DFT results

CoP$_2$O$_7$ (P2$_1$) was studied in r²SCAN+U, where its calculated volume deformation potential of the minimum direct band gap equals -0.91 eV, its volume dependence of the magnetic moment, ∂ln m/∂ln V equals 1.48 and its bulk modulus equals 76.0 GPa.